Calculated properties

When an O atom (neighbours Ga at 1.89 Å (which has 5 O), Zn at 2.11 Å (5 O), In at 2.14 Å (5 O), In at 2.29 Å (5 O); 2.58 Å from the defect) at an O vacancy holding one H (charge +1; as H on metal; the missing O was bonded to 3 In and 1 Zn; nearest metals Zn at 1.8 Å, In at 2.2 Å, In at 2.3 Å, In at 2.5 Å and Zn at 3.0 Å) in amorphous InGaZnO4 (a-InGaZnO4) is calculated with r2SCAN (remark: not checked against measurements; a learned potential made the glass; without the cell's charged background, about 0.2 eV higher per unit of positive charge; with the core hole its sign may differ), the initial-state O 1s core-level binding energy shift relative to the O average in the defect-free film is 0.41 eV and the O 1s BE shift (initial state only, same atom, defective minus pristine) is 0.48 eV.